{"compound": "NpPd₂Ge₂(100)", "space_group": "No. 139", "system": "film 8.2 angstroms in thickness", "method": "LDA", "surface energy [J/m2]": 1.66}
{"compound": "Te₂Se", "system": "neutral tellurium vacancy (3-fold site) in a sheet, 48-atom simulation cell", "method": "LDA", "remark": "doubtful: the cells may differ in a second way, such as a distortion that only some of them made, so their differences needn't come from the stated change", "electron affinity [eV]": 5.03}
{"compound": "Y₃Au₂Ag₃", "space_group": "No. 157", "system": "neutral yttrium vacancy, 24-site supercell, all Δμ = 0 relative to the elemental phases", "method": "HSE06", "remark": "doubtful: it includes the strain energy of another functional's geometry", "formation energy [eV]": 2.88}
{"compound": "NaAg2TlSe2", "space_group": "P-3m1", "system": "As substituting for Se, 1 in 18", "method": "HSE06", "remark": "doubtful: it includes the strain energy of another functional's geometry", "substitution energy [eV]": 1.84}